crystal & symmetry & functional & remark & net spin moment [μB/atom] \\
\hline
SbTeBr & Pnma & r2SCAN+rVV10 & - & 0.0 \\
PtRbP & No. 198 & r2SCAN meta-GGA & - & 0.0 \\
Nb2PTe2 & P63/mmc & r2SCAN+rVV10 & - & 0.1 \\
RhBa2H4 & No. 139 & r2SCAN meta-GGA & - & 0.0 \\
SrCaS2 & R-3m & HSE06 hybrid DFT & - & 0.0 \\
EuS2 & No. 14 & r2SCAN meta-GGA & - & 2.1 \\
AuRaO2 & No. 123 & r2SCAN+rVV10 & - & 0.0 \\
AlB2-type YB2 & - & r2SCAN meta-GGA & - & 0.0 \\
TaSmO4 & No. 15 & r2SCAN meta-GGA & 4f moments left out & 0.0 \\
Ca2HgN & P-3m1 & r2SCAN+rVV10 & - & 0.0 \\
AgCs2PBr6 & No. 225 & r2SCAN+rVV10 & - & 0.0 \\
Tl2GeI4 & P21212 & r2SCAN+rVV10 & - & 0.0 \\